First-principles data

Calculations on HfO₂(001) (P4₂/nmc) covered by ScAl₃(100) (Pm-3m) with r²SCAN+rVV10 with HSE06 band edges (remark: this method failed a lab check: a barrier's change between two metals on one substrate) yield an n-type SBH of 1.40 eV and a p-type SBH of 4.91 eV.